P hopping along Si⁰-Ge(for Si³⁺)-O at a Si(110)/SiO2 interface, model C (entry 40: Si-Si 2.34 Å, Si-O-Si 140°) was studied in HSE, where its formation energy (reference: atom in c-Si) equals 2.71 eV and its energy difference for the hop (final minus initial) equals 0.0502 eV.
oxygen adsorbed on Ir(111) strained by -5% was studied in r2SCAN (VASP), where its adsorption energy of atomic oxygen at 1/4 monolayer coverage equals -1.45 eV, its adsorption energy of oxygen on increasing the coverage from 1/4 to 1/2 ML equals -0.923 eV, its adsorption-induced work-function shift ΔΦ at θ = 1/4 ML equals 0.48 eV and its perpendicular stretch frequency ν_⊥ of O adatoms at 1/4 ML equals 554 cm⁻¹.